When a short-circuited Au(111)/Hf0.5Zr0.5O2(001)/Au(111) capacitor with a polar Pca2_1 film (8 cation planes thick, ordered alloy, fcc Au strained to fit the film, abrupt single-domain model, polarization counted from cubic fluorite, polarized from bottom to top, with one O moved from the film's outermost layer into the electrode at the top interface, one per 79 Å², neutral cell, planes counted from the interface that the polarization points away from) is calculated with r2SCAN+rVV10 (remark: not checked against measurements; an electrode reconstructed; the defect may be spread over several sites), the layer-resolved defect-induced band shift vs. EF (cation layer 7) is -0.35 eV and the layer-resolved defect-induced band shift vs. EF (cation layer 8) is -0.29 eV. We ran r2SCAN+rVV10 on a short-circuited TiN(111)/Al0.67Sc0.33N(0001)/TiN(111) capacitor with a wurtzite film and Ti-terminated electrodes (8 cation planes thick, ordered alloy with zigzag chains of the rarer cation, rock-salt TiN strained to fit the film, abrupt single-domain model, polarized from bottom to top, with one N vacancy in the outermost layer at the bottom interface, one per 55 Å², neutral cell, planes counted from the interface that the polarization points away from) (remark: not checked against measurements; the electrode is strained by up to 5.6%) and found that its layer-resolved defect-induced band shift vs. EF (cation layer 7) is -0.01 eV and its layer-resolved defect-induced band shift vs. EF (cation layer 8) is 0.00 eV. We ran r2SCAN+rVV10 on a short-circuited W(110)/Hf0.5Zr0.5O2(001)/W(110) capacitor with a polar Pca2_1 film (8 cation planes thick, ordered alloy, bcc W strained to fit the film, abrupt single-domain model, polarization counted from cubic fluorite, polarized from bottom to top, with one O moved from the film's outermost layer into the electrode at the bottom interface, one per 79 Å², neutral cell, planes counted from the interface that the polarization points away from) (remark: not checked against measurements) and found that its layer-resolved defect-induced band shift vs. EF (cation layer 7) is 0.00 eV. When a short-circuited RuAl(001)/Al0.67Sc0.33N(0001)/RuAl(001) capacitor with a wurtzite film and Ru-terminated electrodes (8 cation planes thick, ordered alloy with zigzag chains of the rarer cation, CsCl-type RuAl strained to fit the film, abrupt single-domain model, polarized from bottom to top, with one N moved from the film's outermost layer into the electrode at the bottom interface, one per 83 Å², neutral cell, planes counted from the interface that the polarization points away from) is calculated with r2SCAN+rVV10 (remark: not checked against measurements; the electrode is strained by up to 5.5%), the layer-resolved defect-induced band shift vs. EF (cation layer 7) is 0.01 eV and the layer-resolved defect-induced band shift vs. EF (cation layer 8) is 0.01 eV. We ran r2SCAN+rVV10 on a ferroelectric Pca2_1 Hf0.5Zr0.5O2(001) film sandwiched between Ti-terminated TiN(111) electrodes under short-circuit conditions (8 cation planes thick, ordered alloy, rock-salt TiN strained to fit the film, abrupt single-domain model, polarization counted from cubic fluorite, polarized from bottom to top, with one added O atom in the top electrode, one per 79 Å², neutral cell, planes counted from the interface that the polarization points away from) (remark: not checked against measurements; an electrode reconstructed; the defect may be spread over several sites; the film became distorted at an interface) and found that its layer-resolved defect-induced band shift vs. EF (cation layer 7) is 0.00 eV and its layer-resolved defect-induced band shift vs. EF (cation layer 8) is -0.03 eV. When a w-AlN(0001) capacitor (W(110) electrodes, shorted, V = 0) (8 cation planes thick, bcc W strained to fit the film, abrupt single-domain model, polarized from bottom to top, with one N vacancy in the layer of cation plane 3 from the bottom, one per 42 Å², neutral cell, planes counted from the interface that the polarization points away from) is calculated with r2SCAN+rVV10 (remark: not checked against measurements), the layer-resolved defect-induced band shift vs. EF (cation layer 7) is -0.30 eV and the layer-resolved defect-induced band shift vs. EF (cation layer 8) is -0.09 eV. We ran r2SCAN+rVV10 on a short-circuited Mo(110)/Hf0.5Zr0.5O2(001)/Mo(110) capacitor with a polar Pca2_1 film (8 cation planes thick, ordered alloy, bcc Mo strained to fit the film, abrupt single-domain model, polarization counted from cubic fluorite, polarized from bottom to top, with one added O atom in the top electrode, one per 79 Å², neutral cell, planes counted from the interface that the polarization points away from) (remark: not checked against measurements) and found that its layer-resolved defect-induced band shift vs. EF (cation layer 7) is -0.03 eV and its layer-resolved defect-induced band shift vs. EF (cation layer 8) is -0.07 eV.